First-principles data

Al2MnTa3C (Fd-3m) / DFT-r2SCAN / plasma energy: 2.04 eV / vF,rms: 3.01 ×10⁵ m/s / product of electrical resistivity ρ and carrier mean free path λ: 38.6 ×10⁻¹⁶ Ω m² / spin polarization of the current: 3 %
AgPdBa2 (Fm-3m) / DFT-r2SCAN / 450 nm reflectance: 51 % / 550 nm reflectance: 48 % / 633 nm reflectance: 47 % / 650 nm reflectance: 47 %
IrRhLaAs2 (P4/nmm) / DFT-r2SCAN / modulus of rigidity: 58.9 GPa / Young's modulus E: 157 GPa / Poisson ratio: 0.33 / theoretical density: 10.3 g/cc / bulk modulus: 151 GPa / A^U: 0.10
RuHg3F6 (P-31m), 99Ru Mössbauer spectrum / DFT-r2SCAN / Ru isomer shift relative to Ru metal: 0.00 mm/s
AuSiP (R3m) / GW (G0W0 from r2SCAN) / theoretical direct band gap: 1.77 eV / quasi-particle pole strength at the valence band top: 0.78 / quasiparticle weight at the conduction band minimum: 0.80 / theoretical Eg^SOC: 1.40 eV / theoretical SOC-corrected minimum direct gap: 1.55 eV
Ga2AgTe3I (Cm) / r2SCAN+rVV10 shifted to the HSE06 gap / long-wavelength refractive index: 2.76 / high-frequency dielectric constant: 7.61 / refractive index at 589 nm: 3.12 / birefringence in the long-wavelength limit: 0.033 / birefringence value (Δn) at λ = 589 nm: 0.331 / threshold energy for direct absorption of 1 per micrometer: 1.72 eV
GaAgLa2Se5 (Cmc2_1) / r2SCAN+rVV10 / hydrostatic pressure coefficient of the energy gap: -22.8 meV/GPa / theoretical band-gap deformation potential dE_g/d ln V: 1.37 eV / theoretical derivative of the smallest direct gap with respect to ln V: 1.04 eV / bulk modulus: 59.8 GPa
Pt8B2P (C2/m) / DFT-r2SCAN / E_f: -0.26 eV/atom